DFT results

r2SCAN ΔSCF run on 4H-carborundum, P_{Si}–V_{Si} complex, 4H polytype, charge -3, on the Si site with 4 C at 1.88 to 1.89 Å and the Si site with 4 C at 1.89 to 1.90 Å, atom: C with 3 Si at 1.77 Å, 2.1 Å from the defect (remark: such values missed their lab check) finished: core-level C 1s binding-energy shift (relative to the same site in the perfect crystal) = -3.04 eV, core-level C 1s binding-energy shift (relative to the mean over C's sites in the perfect crystal) = -3.07 eV, initial-state part of the C 1s shift (relative to the same site in the perfect crystal) = -2.90 eV, final-state (screening) part of the C 1s shift (relative to the same site in the perfect crystal) = -0.14 eV
optB88-vdW//rev-vdW-DF2 run on step in which adsorbed CH₂CH and adsorbed O react to give adsorbed C₂H₂ and adsorbed OH on Ru(101̄5) (remark: the same calculation in rev-vdW-DF2 missed its lab check) finished: activation barrier from the separately adsorbed reactants = 1.34 eV
r2SCAN+rVV10//rev-vdW-DF2 run on Si-terminated TaSi₂(101̄2) slab carrying adsorbed Ta(CH₃C(CH₂)(CH₃)N) (remark: the same calculation in rev-vdW-DF2 missed its lab check) finished: formation energy (against Ta(s), CH4(g), NH3(g) and H2(g)) = 2.27 eV
HSE06 (partly with r2SCAN force constants) + T-matrix and Boltzmann transport run on wurtzite gallium mononitride [P6₃mc, hexagonal], F_{N} center, defects of charge +2, no scattering by free electrons or holes, mean over crystal directions (remark: the same calculation in r2SCAN missed its lab check on dopants that give free carriers; the defect's scattering is probably a little low) finished: lattice thermal conductivity at 300 K (1e17 defects/cm³) = 238 W/(m K), lattice thermal conductivity at 300 K (1e18 defects/cm³) = 233 W/(m K), lattice thermal conductivity at 300 K (1e19 defects/cm³) = 201 W/(m K), lattice thermal conductivity at 300 K (1e20 defects/cm³) = 118 W/(m K), lattice thermal conductivity at 300 K (1e21 defects/cm³) = 51.7 W/(m K)
HSE06 run on θ-aluminum(III) oxide, Si_{Al}–Hᵢ complex, lowest formation energy configuration for each q (remark: the pair may not be bound; not checked against measurements) finished: transition level above valence band (+2/0) = 3.62 eV, pressure coefficient of the transition level's height above the valence band (+2/0) = -1 meV/GPa, pressure coefficient of the transition level's depth below the conduction band (+2/0) = 46 meV/GPa
rev-vdW-DF2 on r2SCAN+rVV10 geometries run on vitreous Si₂N₂O, reaction Si-N + H2O → Si-OH + H-N of one molecule with one Si-N bond, representative scissile bond of 1.75 Å, attacked Si center 4-fold coordinated by N, departing N 3-fold by Si, angled 109° and 121° from that bond (remark: the same calculation in r2SCAN+rVV10 missed its lab check on reaction energies; a learned potential made the glass; the attacked bond doesn't fully break) finished: reaction energy (from the free gas and the empty glass, negative if favourable) = 1.27 eV
LAK on r2SCAN geometries run on melt-quenched amorphous InGaZnO₄ (quench rate 3 K/ps), O atom (bonded to 1 Ga and 3 Zn; 3.88 Å from the defect) at interstitial H (charge +1; as a hydroxyl; nearest metals Ga at 2.4 Å, In at 2.6 Å, Zn at 2.7 Å, Zn at 2.7 Å and Ga at 2.9 Å) (remark: such values missed their lab check; a learned potential made the glass) finished: quadrupole coupling C_Q of ¹⁷O = -1.74 MHz
r2SCAN on r2SCAN+rVV10 geometries run on Pbcn ZrO₂ (111) slab in vacuum (5 cation layers), indexing cell: 5.0 × 5.6 × 5.2 Å, surface substitution: O → 2 F, count on each face: 2 per 48 Å² cell (remark: not checked against measurements; the Pbcn crystal isn't quite a minimum) finished: surface energy (mean of both faces, relative to the crystal and free HF and H2O at 0 K) = -0.3 J/m2, energy relative to the bulk monoclinic (P21/c) phase and free HF and H2O at 0 K = 27.0 meV per cation, energy change from the bare film (per O replaced by 2 F, taking up HF and giving off H2O, negative if favorable) = -2.485 eV, magnitude of the difference between its faces' vacuum levels = 0.00 eV
r²SCAN run on non-crystalline In–Ga–Zn oxide with [In]:[Ga]:[Zn] = 2:1:1, Zn atom (bonded to 5 O; to 4 O without the defect; 2.56 Å from the defect) at interstitial H (charge -1; as a hydroxyl; nearest metals Zn at 2.5 Å, Zn at 2.6 Å, Ga at 2.7 Å, In at 2.8 Å and Ga at 3.0 Å) (remark: such values missed their lab check; a learned potential made the glass; the structure isn't a minimum in HSE06; metals trap two of the electrons, and in HSE06 such forms are almost never as stable as charge +1; includes a lasting rearrangement of the glass) finished: quadrupole coupling C_Q of ⁶⁷Zn = -21.3 MHz, field-gradient asymmetry η = 0.55
GGA-PBEsol run on Co substituting for Si at the coincidence interface of B20 CoSi(001) with bcc Ta(110), antisite coverage of one per 1.15 nm², surface unit cells matched 6:15, relative rotation 1°, 2.7% and -3.2% strain on Ta (remark: the same calculation in r2SCAN missed its lab check; an idealized interface, with no sites tried inside the Ta; a lower structure may exist; the interface was relaxed in a higher electronic state; the conductor would break within itself first) finished: Rice-Wang change in the work of separation per antisite atom (negative if embrittling) (antisite atom on the Ta fracture surface) = 2.11 eV
harmonic transition-state theory on optB88-vdW//rev-vdW-DF2 run on the reaction acac* + N2H4* → Hacac* + NH2NH* on Cu(111), Hacac: acetylacetone (enol), acac: acetylacetonate (remark: the same calculation in rev-vdW-DF2 missed its lab check on barriers; a lower minimum lies just before the saddle) finished: log10 of the forward rate constant in s⁻¹ (200 °C, per site at unit coverages) = 8.6, log10 of the forward rate constant in s⁻¹ (300 °C, per site at unit coverages) = 9.1, log10 of the forward rate constant in s⁻¹ (400 °C, per site at unit coverages) = 9.5
GGA-PBEsol run on AlN [P63mc], ordered alloy with Sc on 1 of 8 Al sites, wurtzite structure, neutral Al7ScN8 cell of symmetry P3m1, in tension along [0001], other stresses relaxed finished: true tensile stress (at 15% tensile strain) = 35.5 GPa, true tensile stress (at 16% tensile strain) = 35.5 GPa, true tensile stress (at 17.5% tensile strain) = 35.0 GPa